Computed values

Calculations on C on O's site next to La on Hf's site in HfZrO4 in Pc (polar orthorhombic phase, Hf and Zr in alternate (001) planes, charge 0, spin 1/2, on the O site with 2 Hf and 2 Zr at a mean 2.19 Å, about C1 symmetry, nucleus: Zr with 6 O at 2.05 to 2.18 Å and 1 C at 2.59 Å, 2.59 Å from the atom with the most spin) with HSE06 hybrid DFT (remark: this charge is never the stable one) yield a f-projected spin magnetization within the atom's PAW sphere of 0.001 electrons.